## BeGeLiNaSe$_{4}$ (I$\bar{4}$, tetragonal)
AM05 results
remark: doubtful: the cell and its end members may not have kept one structure
E$_{mix}$ (ref. Na$_{2}$BeGeSe$_{4}$ and Li$_{2}$BeGeSe$_{4}$, both I$\bar{4}$): 10.11 meV/atom